Simulation summary

Within TPSS, Ag5Sn in C2/m is found to have an optical reflectance for 589 nm light of 74.73 %, a refractive index at 589 nm of 1.488, an extinction coefficient at 589 nm of 4.167, a refractive index at 193 nm of 1.070 and an extinction coefficient at 193 nm of 1.456.
Within GGA-PBEsol, PtAu3B4 in C222 is found to have an optical reflectance for 589 nm light of 34.87 %, a refractive index at 589 nm of 1.829, an extinction coefficient at 589 nm of 1.797, a refractive index at 193 nm of 1.775 and an extinction coefficient at 193 nm of 1.684.
K2Al2Se3S in P1 was studied in HSE06+BSE, where its optical reflectance for 589 nm light equals 14.08 % and its refractive index at 589 nm equals 2.201.
TaTiVSnS$_{8}$ in #10 was studied in r2SCAN+D3(BJ), where its optical reflectance for 589 nm light equals 35.45 %, its refractive index at 589 nm equals 3.455, its extinction coefficient at 589 nm equals 1.249, its refractive index at 193 nm equals 2.106 and its extinction coefficient at 193 nm equals 1.892.
Within r²SCAN, Cd3SbBr3 in Pm-3m is found to have an optical reflectance for 589 nm light of 26.60 %, a refractive index at 589 nm of 2.868, an extinction coefficient at 589 nm of 0.817, a refractive index at 193 nm of 1.468 and an extinction coefficient at 193 nm of 1.145.
A Pd$_{Al}$ center in RuAl$_{2}$ in #139 (1 in 18) was studied in r²SCAN, where its optical reflectance for 589 nm light equals 41.39 %, its refractive index at 589 nm equals 4.084, its extinction coefficient at 589 nm equals 1.423, its refractive index at 193 nm equals 2.228 and its extinction coefficient at 193 nm equals 2.357.
Within GGA-PBEsol, ordered Hf$_{0.5}$Ti$_{0.5}$Au$_{4}$Zn$_{3}$ in #65 is found to have an optical reflectance for 589 nm light of 65.90 %, a refractive index at 589 nm of 2.057, an extinction coefficient at 589 nm of 3.844, a refractive index at 193 nm of 1.417 and an extinction coefficient at 193 nm of 1.672.
Heusler TiNi$_{2}$Al was studied in GGA-PBEsol, where its optical reflectance for 589 nm light equals 48.55 %, its refractive index at 589 nm equals 3.844, its extinction coefficient at 589 nm equals 2.534, its refractive index at 193 nm equals 1.512 and its extinction coefficient at 193 nm equals 1.819.
Within DFT-LDA, WTiSiGe$_{3}$ in #5 is found to have an optical reflectance for 589 nm light of 54.01 %, a refractive index at 589 nm of 4.032, an extinction coefficient at 589 nm of 3.123, a refractive index at 193 nm of 1.624 and an extinction coefficient at 193 nm of 3.520.
Within r²SCAN, Zr$_{3}$NiIrPdAl$_{3}$ in #174 is found to have an optical reflectance for 589 nm light of 58.80 %, a refractive index at 589 nm of 3.965, an extinction coefficient at 589 nm of 3.720, a refractive index at 193 nm of 1.385 and an extinction coefficient at 193 nm of 2.052.
platinum monoboride (PtB) in #69 was studied in GGA-PBEsol, where its optical reflectance for 589 nm light equals 42.83 %, its refractive index at 589 nm equals 4.064, its extinction coefficient at 589 nm equals 1.670 and its extinction coefficient at 193 nm equals 1.810.
A Ga$_{Si}$ center (6-fold site) in benitoite-type BaSi$_{4}$O$_{9}$ (1 in 8) was studied in TASK, where its optical reflectance for 589 nm light equals 2.863 %, its refractive index at 589 nm equals 1.400, its extinction coefficient at 589 nm equals 0.072, its refractive index at 193 nm equals 1.630 and its extinction coefficient at 193 nm equals 0.001.
Within DFT-LDA, VSe in Pnma is found to have an optical reflectance for 589 nm light of 47.03 %, a refractive index at 589 nm of 3.573, an extinction coefficient at 589 nm of 2.464, a refractive index at 193 nm of 1.446 and an extinction coefficient at 193 nm of 2.190.
Cs$_{2}$LiAgBr$_{2}$Cl$_{2}$ in #25 was studied in r²SCAN, where its optical reflectance for 589 nm light equals 8.010 %, its refractive index at 589 nm equals 1.790, its extinction coefficient at 589 nm equals 0.000, its refractive index at 193 nm equals 2.251 and its extinction coefficient at 193 nm equals 0.274.
Within r²SCAN, CaIr$_{2}$In$_{2}$ in #69 is found to have an optical reflectance for 589 nm light of 57.36 %, a refractive index at 589 nm of 2.809, an extinction coefficient at 589 nm of 3.442, a refractive index at 193 nm of 1.461 and an extinction coefficient at 193 nm of 1.736.
Within GGA-PBEsol, In$_{5}$BAs$_{6}$ in #6 is found to have an optical reflectance for 589 nm light of 39.76 %, a refractive index at 589 nm of 3.922, an extinction coefficient at 589 nm of 1.347, a refractive index at 193 nm of 1.009 and an extinction coefficient at 193 nm of 2.374.
FrCuF$_{3}$ in #140 was studied in EV93, where its optical reflectance for 589 nm light equals 0.926 %, its refractive index at 589 nm equals 1.015, its extinction coefficient at 589 nm equals 0.194, its refractive index at 193 nm equals 1.701 and its extinction coefficient at 193 nm equals 0.073.
ordered Ag$_{2}$Te$_{0.5}$Se$_{1.5}$S in #8 was studied in BEEF-vdW, where its optical reflectance for 589 nm light equals 48.07 %, its refractive index at 589 nm equals 2.981, its extinction coefficient at 589 nm equals 2.667, its refractive index at 193 nm equals 1.187 and its extinction coefficient at 193 nm equals 1.487.
Within GAM, a Cu$_{Zn}$ center (site 2 of 2) in ordered Mg$_{0.125}$Zn$_{0.875}$O in #119 (1 in 14) is found to have an optical reflectance for 589 nm light of 12.96 %, a refractive index at 589 nm of 2.035, an extinction coefficient at 589 nm of 0.375, a refractive index at 193 nm of 1.946 and an extinction coefficient at 193 nm of 0.596.
ordered Sr$_{0.5}$Ca$_{0.5}$Ir$_{2}$In$_{2}$ in #65 was studied in v2-sregTM, where its optical reflectance for 589 nm light equals 56.02 %, its refractive index at 589 nm equals 2.729, its extinction coefficient at 589 nm equals 3.303, its refractive index at 193 nm equals 1.436 and its extinction coefficient at 193 nm equals 1.755.
Sc$_{2}$GeO$_{2}$ in #139 was studied in GGA-PBEsol, where its optical reflectance for 589 nm light equals 13.19 %, its refractive index at 589 nm equals 1.677, its extinction coefficient at 589 nm equals 0.748, its refractive index at 193 nm equals 1.417 and its extinction coefficient at 193 nm equals 1.120.
Within r²SCAN, ordered VMo$_{0.5}$W$_{0.5}$O$_{5}$ in #81 (remark: doubtful) is found to have an optical reflectance for 589 nm light of 21.23 %, a refractive index at 589 nm of 2.531, an extinction coefficient at 589 nm of 0.620, a refractive index at 193 nm of 1.657 and an extinction coefficient at 193 nm of 1.468.
Within r²SCAN, a Vac$_{Ga}$[0] center in In$_{2}$GaN$_{3}$ in #157 (36-atom cell) is found to have an optical reflectance for 589 nm light of 18.49 %, a refractive index at 589 nm of 2.400, an extinction coefficient at 589 nm of 0.467 and a refractive index at 193 nm of 2.059.
Within GGA-PBEsol, WPt$_{3}$CuAg in #139 is found to have an optical reflectance for 589 nm light of 58.69 %, a refractive index at 589 nm of 3.197, an extinction coefficient at 589 nm of 3.653, a refractive index at 193 nm of 1.464 and an extinction coefficient at 193 nm of 1.875.